Calculated properties

formula	symmetry	system	method	lowest zone-center optical phonon frequency (negative if imaginary) [1/cm]	one-third of the trace of the high-frequency dielectric tensor
beta-Ge3N4	P63/m	-3.6% biaxial strain in the (0001) plane	r²SCAN	96.14	4.682